DFT results

At the DFT (r2SCAN) level, SrRhCoSnSi (Imm2) shows a DOS within ~0.2 eV of E_F of 0.345 states/eV per atom.
According to DFT (r2SCAN), Au2Mg (P6_3/mmc) (lattice fixed to that of Au2Al) has a DOS within ~0.2 eV of E_F of 0.274 states/eV per atom.
According to DFT (PBEsol), YRu (Pm-3m) has a DOS within ~0.2 eV of E_F of 0.896 states/eV per atom and a mean carrier speed at the Fermi energy of 5.419 10⁵ m/s.
According to DFT (LDA), ordered GaAs0.5Sb0.5 (R3m) (+2% (10-10) biaxial strain) has a DOS within ~0.2 eV of E_F of 0.035 states/eV per atom.
According to DFT (PBEsol), Fe2Si (P-3m1) (+1% biaxial strain in the (0001) plane) has a DOS within ~0.2 eV of E_F of 0.592 states/eV per atom, a DOS spin polarization near E_F of 49.92 %, a maximum site-projected spin moment of 2.533 μ_B, a MAE per atom (> 0 for easy axis) of -0.047 meV per atom, a magnetocrystalline anisotropy constant K (K > 0 for an easy axis) of -0.710 MJ/m³ and an element-resolved orbital moment for the most magnetic element of 0.014 μ_B.
According to DFT (PBEsol), NbNi3 (Pmmn) (-3% [100] uniaxial strain, lateral dimensions fixed) has a DOS within ~0.2 eV of E_F of 0.631 states/eV per atom, an energy difference ΔE with respect to the unstrained lattice of 14.20 meV per atom and a uniaxial stress (+ tensile, − compressive) of -13.13 GPa.
At the optB88-vdW level, NbSnPtTe6 (R3) (-1% (0001) biaxial strain) shows a DOS within ~0.2 eV of E_F of 0.522 states/eV per atom.
At the DFT (PBEsol) level, Ag2Pt2Ga (Immm) shows a DOS within ~0.2 eV of E_F of 0.240 states/eV per atom.
According to DFT (r2SCAN), Sc4Ag2NiAl (R-3m) has a DOS within ~0.2 eV of E_F of 0.723 states/eV per atom, a modulus of rigidity (Hill average) of 34.96 GPa, a Young's modulus E in the Hill approximation of 93.16 GPa, a C11 of 141.6 GPa, a C12 of 80.78 GPa and a C13 of 54.66 GPa.
At the DFT (LDA) level, Mg2CdY3Cu3 (Amm2) (-2.25% biaxial (001) strain at constant perpendicular cell length) shows a DOS within ~0.2 eV of E_F of 0.793 states/eV per atom.
According to DFT (PBEsol), La4PdAg3 (Pmm2) (+0.75% (001) biaxial strain) has a DOS within ~0.2 eV of E_F of 0.980 states/eV per atom, an energy difference ΔE with respect to the unstrained lattice of 0.454 meV per atom and an average in-plane stress (tensile positive) of 0.422 GPa.
According to DFT (LDA), SrMgAl4 (P6/mmm) has a DOS within ~0.2 eV of E_F of 0.496 states/eV per atom.
According to hybrid DFT (HSE06), CsHg (P-1) has a DOS within ~0.2 eV of E_F of 0.591 states/eV per atom, a modulus of rigidity (Hill average) of 2.32 GPa, a Young's modulus E in the Hill approximation of 6.08 GPa, an isotropic Poisson ratio (VRH) of 0.311, a longitudinal sound velocity v_l (polycrystalline) of 1.271 km/s and a transverse wave speed c_T in a polycrystalline solid of 0.665 km/s.
According to HISS, AgZnBi (C2/m) (+2.4% (010) biaxial strain) has a DOS within ~0.2 eV of E_F of 0.205 states/eV per atom, an energy difference ΔE with respect to the unstrained lattice of 2.525 meV per atom and an average in-plane stress (tensile positive) of 0.780 GPa.
At the DFT (r2SCAN) level, Sr2CuPBi (P2_1/m) shows a DOS within ~0.2 eV of E_F of 0.567 states/eV per atom.
At the WC level, D019 V3Sn (-1.5% (0001) biaxial strain) shows a DOS within ~0.2 eV of E_F of 1.417 states/eV per atom.